Computed values

MACE-MPA-0 (machine-learned potential) gives a neutral vacancy on the scandium sublattice (next to 12 Fe and 4 Sc) in Fe8Sc3Mg (R3m) (36-atom cell, from the pure elements) an E_f of 3.14 eV.
PBEsol+DMFT gives PdCo2Fe2Ni2 (Pm) a largest long-lived d-shell local moment in the paramagnetic state of 2.133 Bohr magnetons and a maximum equal-time d-shell moment of 2.537 Bohr magnetons.